Simulation summary

With SCAN, we obtain for In2AlGa2As4Bi (space group C2221) (remark: doubtful: it includes the strain energy of another functional's geometry) a formation energy of -0.26 eV/atom.
With r²SCAN, we obtain for thallium nickelate (TlNiO$_{3}$) (space group Pnma, orthorhombic) a formation energy of -0.89 eV/atom.
Calculations on PtPd$_{8}$CuFe (space group Cm, monoclinic) with MACE-MPA-0 (machine-learned potential) yield a formation energy of -0.08 eV/atom.
Calculations on PtLaMg (space group P4/nmm, tetragonal) with MACE-MPA-0 (machine-learned potential) yield a formation energy of -0.88 eV/atom.
Calculations on Mn$_{3}$Ti$_{2}$Te$_{4}$ (space group Cm, monoclinic) with GGA-PBEsol (remark: doubtful) yield a formation energy of -0.33 eV/atom.
With r²SCAN+SOC, we obtain for YAu2Ga2 (space group I4/mmm) a formation energy of -0.68 eV/atom.
With r²SCAN, we obtain for AlGa$_{2}$P$_{2}$Sb (space group Imm2, orthorhombic) a formation energy of -0.42 eV/atom.
Calculations on Ni$_{3}$Hf$_{8}$Ge (space group P422, tetragonal) with MACE-MPA-0 (machine-learned potential) yield a formation energy of -0.40 eV/atom.
Calculations on PtCaBa (space group P4/nmm, tetragonal) with MACE-MPA-0 (machine-learned potential) yield a formation energy of -0.67 eV/atom.
Calculations on dicobalt germanide (Co$_{2}$Ge) (space group Pnma, orthorhombic) with r²SCAN yield a formation energy of -0.04 eV/atom.
With mBEEF, we obtain for AgCuLa$_{2}$Ba$_{2}$O$_{8}$ (space group Amm2, orthorhombic) (remark: doubtful: it includes the strain energy of another functional's geometry) a formation energy of -2.32 eV/atom.
Calculations on Ag$_{2}$MgSiSSe$_{3}$ (space group Cm, monoclinic) with HSE yield a formation energy of -0.66 eV/atom.
Calculations on TiCoAl (space group Cmcm) with HSE (remark: doubtful: it includes the strain energy of another functional's geometry) yield a formation energy of -0.36 eV/atom.
Calculations on RhTi$_{2}$ (space group I4/mmm, tetragonal) with HSE (remark: doubtful: it includes the strain energy of another functional's geometry) yield a formation energy of -0.77 eV/atom.
Calculations on ZrFeNi2Pd2 (space group Imm2) with GGA-PBEsol yield a formation energy of -0.23 eV/atom.
Calculations on NiFe (space group I41/amd) with BEEF-vdW (remark: doubtful: it includes the strain energy of another functional's geometry) yield a formation energy of -0.02 eV/atom.
With HSE06+D3(BJ), we obtain for a 2D slab of Pt$_{3}$TeSe$_{5}$ (space group R3, rhombohedral) (1-layer) (remark: doubtful: it includes the strain energy of another functional's geometry) a formation energy of -0.25 eV/atom.
Calculations on AlInSe$_{2}$ (space group C2/c, monoclinic) with GGA-PBEsol yield a formation energy of -0.64 eV/atom.
With HSE, we obtain for IrCo3 (space group P-6m2) (remark: doubtful: it includes the strain energy of another functional's geometry) a formation energy of -0.05 eV/atom.
With r²SCAN, we obtain for Sr3InO (space group P63/mmc) a formation energy of -1.46 eV/atom.
Calculations on Ga$_{2}$Zr (space group Cmmm, orthorhombic) with PET-OMat-S (machine-learned potential) yield a formation energy of -0.57 eV/atom.
Calculations on SnInNi$_{6}$Sc$_{8}$ (space group P2/m, monoclinic) with HSE yield a formation energy of -0.50 eV/atom.
With r²SCAN, we obtain for RbKScSbTe4 (space group P2/m) a formation energy of -1.05 eV/atom.
Calculations on LaRuSn (space group C2/m) with GGA-PBEsol yield a formation energy of -0.57 eV/atom.
Calculations on Ni$_{4}$PtCo$_{2}$ (space group Imm2, orthorhombic) with GGA-PBEsol yield a formation energy of -0.01 eV/atom.
With r²SCAN+D3(BJ), we obtain for copper germanate (CuGeO$_{3}$) (space group P2$_{1}$/c, monoclinic) a formation energy of -1.34 eV/atom.
Calculations on β-Mn-type Al$_{2}$Mo$_{3}$C with MS0 (remark: doubtful: it includes the strain energy of another functional's geometry) yield a formation energy of -0.13 eV/atom.
Calculations on Pt$_{3}$MnSb$_{8}$ (space group R-3, rhombohedral) with GGA-PBEsol (remark: not the ground state) yield a formation energy of -0.34 eV/atom.
With OFR2, we obtain for HfZr2Ga2 (space group P4/mbm) a formation energy of -0.57 eV/atom.
Calculations on Co3Zn2Ge2 (space group R-3m) with r²SCAN yield a formation energy of -0.03 eV/atom.
With MACE-MPA-0 (machine-learned potential), we obtain for CsKMnCl4Br2 (space group I-4m2) a formation energy of -1.49 eV/atom.
With PET-MAD-S 1.6 (machine-learned potential), we obtain for SrMg6La5 (space group Immm) a formation energy of -0.11 eV/atom.